Crystal & Symmetry & System & experiment & Theory & γ$_{surf}$ [J m⁻²] \\
\hline
Pt$_{2}$ZnAl (102) & P4/mmm & - & - & r2SCAN & 1.28 \\
Pr$_{3}$CoC$_{4}$ (100) & C2/m & spin polarisation off & - & r2SCAN & 1.28 \\
Fe$_{2}$RhB$_{2}$ (301) & P4/mbm & - & - & r2SCAN & 2.27 \\
Zr$_{5}$Si$_{4}$ (101) & Pnma & - & - & r2SCAN & 1.90 \\
Y$_{7}$GaCr$_{8}$Te$_{8}$O$_{48}$ (001) & P-1 & - & - & r2SCAN+U & 1.47 \\
ramsdellite titania (100) & Pnma & - & TiO2 (rutile, P42/mnm): mean surface energy 2.2 J/m² (anhydrous surface) & r2SCAN+rVV10 & 0.86 \\
AgCuHgSnSe$_{4}$ (101) & I-4 & - & - & r2SCAN & 0.32 \\
Cu$_{2}$ZnGeTe$_{2}$S$_{2}$ (10-1) & C2 & - & - & r2SCAN+rVV10 & 0.56 \\